At the isotropic Eliashberg theory in r2SCAN level, C3 Ta2 Ti1 (P-3m1) shows a r2SCAN superconducting transition temperature from isotropic Eliashberg theory of 6.3 K.
At the isotropic Eliashberg theory in r2SCAN level, Ge1 Ta1 (P213) shows a r2SCAN superconducting transition temperature from isotropic Eliashberg theory of 0.0 K.